Calculated properties

compound & symmetry & case & method & remark & result & experiment \\
\hline
tetragonal Ru2Si3 & P-4c2 & - & PBEsol & - & harmonic average of the effective mass of holes over crystal directions 0.379 m₀ & Ru2Si3 (orthorhombic, Pbcn): hole mass = 7.5 m_e (Hall mobility and Seebeck) \\
NbGaF6 & P312 & neutral F vacancy, 24-atom cell & r2SCAN & - & calculated largest energy gap near the Fermi level 2.613 eV; calculated occupied-unoccupied gap 0.683 eV & - \\
scandium rhodium zinc boride Sc2Rh5ZnB2 & P4/mbm, tetragonal & Rh_Zn⁰, 40-atom cell, from the pure elements & SevenNet-l3i5 (machine-learned potential) & - & ΔEf 1.39 eV & - \\
B2 CoFe & - & Ti_Co, 1 in 16 & r2SCAN & doubtful & density of states within about 0.4 eV of the Fermi energy 0.386 states/eV per atom; spin polarisation near the Fermi level -26.72 %; net spin magnetization integrated over the cell 72.89 μ_B; maximum site-projected spin moment 3.093 μ_B & - \\
As2 La4 Se1 Si1 & P2/m, monoclinic & Bi_Si, 1 in 4 & PBEsol & - & ΔE_sub -0.90 eV & - \\
cadmium telluride CdTe & Pbca, orthorhombic & (0 1 0) surface plane, 13.8 Å film & r2SCAN & - & surface formation energy 0.17 J/m2 & - \\
A15 Ti3Ir & Pm-3n, cubic & Ta_Ti, 1 in 24 & PBEsol & - & density of states within about 0.4 eV of the Fermi energy 1.262 states/eV per atom & - \\
Be1 Cd4 S1 Se4 & I-4, tetragonal & - & mTASK & - & electron effective mass m* 0.19 m₀ & - \\
Br4 Cs2 I2 Sn1 (1 0 0) surface & I4/mmm, tetragonal & 4.0 Å film & HSE06 & - & ionization potential 6.88 eV & - \\
yttrium ruthenium gallium carbide YRu2Ga2C & P4/mmm, tetragonal & Y_Ru⁰, 24-atom cell, from the pure elements & HSE06 & doubtful: it includes the strain energy of another functional's geometry & ΔEf 2.45 eV & - \\
cubic Laves phase TmAl2 & - & Y_Tm, 1 in 8 & PBEsol & - & density of states within about 0.4 eV of the Fermi energy 2.483 states/eV per atom; spin polarisation near the Fermi level -77.66 %; net spin magnetization integrated over the cell 9.117 μ_B; maximum site-projected spin moment 1.320 μ_B & - \\
Al2 Cu1 Ga1 Ir2 Ti3 (0 1 0) surface & Amm2, orthorhombic & 12.4 Å film & HSE12s & doubtful: it includes the strain energy of another functional's geometry & surface formation energy 2.59 J/m2 & - \\
NaCr5Se8 & C2/m & - & SCAN+rVV10 & - & calculated largest energy gap near the Fermi level 0.635 eV; calculated occupied-unoccupied gap 0.635 eV & - \\
CaIn3 intermetallic & P63/mmc, hexagonal & - & r2SCAN & - & a 6.792 Å; unit-cell edge length c 5.188 Å & - \\
palladium telluride Pd5Te & Cmmm, orthorhombic & O_i⁰, 36-atom cell & HSE06 & - & density of states within about 0.4 eV of the Fermi energy 0.455 states/eV per atom & - \\
TiVCoAl intermetallic & F-43m, cubic & (1 1 0) surface plane, 4.2 Å film & r2SCAN+rVV10 & - & magnetic moment 1.00 μB per atom & - \\
Br2 Ca1 H2 O2 Pb1 & Cm, monoclinic & - & PBEsol & - & atomic volume 17.7 A^3/atom & - \\
Ge2 Sc7 Te2 & Imm2, orthorhombic & - & PBEsol & - & formation energy per atom -0.87 eV/atom & - \\
V3TeSe & Cmcm & - & r2SCAN+rVV10 & - & density of states within about 0.4 eV of the Fermi energy 0.735 states/eV per atom & - \\
CoPt2Ni3 intermetallic & P-3m1, trigonal & - & PBEsol & - & softest optical mode frequency at q = 0 (negative if unstable) 57.03 1/cm & - \\
Bi2 S1 Se2 & R3m, rhombohedral & sheet, 3 layers & r2SCAN+D3(BJ) & - & electron effective mass m* 0.14 m₀ & - \\
BaRuPF & P4/nmm & - & PET-MAD-S 1.6 (machine-learned potential) & - & softest optical mode frequency at q = 0 (negative if unstable) 65.63 1/cm & - \\
nickel germanide Ni5Ge & Cmme, orthorhombic & (1 1 0) surface plane, 8.1 Å film & AM05 & - & magnetic moment 0.15 μB per atom & - \\
Ti13Co2 intermetallic & P-1, triclinic & - & r2SCAN & - & a 5.424 Å; b-axis length 6.890 Å; unit-cell edge length c 7.509 Å & - \\
Hf5 S6 Se4 & C2/m, monoclinic & - & r2SCAN+rVV10 & doubtful & electron effective mass m* 0.58 m₀ & - \\
hafnium zirconium titanium arsenide Hf3ZrTi4As4 & Amm2, orthorhombic & - & PBEsol & - & calculated band gap 0.00 eV & - \\
Br5 Cl1 Zr2 & Amm2, orthorhombic & V_Cl⁰, 32-atom cell & LDA & - & calculated occupied-unoccupied gap 0.000 eV & - \\
NiPdCu4Zn6 intermetallic & I4/mmm, tetragonal & - & r2SCAN & doubtful: the cell and its end members may not have kept one structure & enthalpy of mixing ΔH_mix from the P4/mmm end members NiCu2Zn3 and PdCu2Zn3 10.96 meV per atom & - \\
Mn3Ge & P63/mmc & (0001) surface, 8.2 Å film & r2SCAN & doubtful: it includes the strain energy of another functional's geometry & surface formation energy 1.57 J/m2 & - \\
Ta2Nb7 intermetallic & C2/m, monoclinic & (0 1 0) surface plane, 9.3 Å film & HSE06 & - & electron work function 4.77 eV & - \\
tantalum niobium tungsten selenide TaNb2WSe8 & Pmm2, orthorhombic & W_Ta⁰, 48-atom cell, from the pure elements & rev-vdW-DF2 & - & ΔEf 0.77 eV & - \\
Ca2Pt3PdZn4 intermetallic & P-4m2, tetragonal & - & SCAN+rVV10 & - & density of states within about 0.4 eV of the Fermi energy 0.301 states/eV per atom & - \\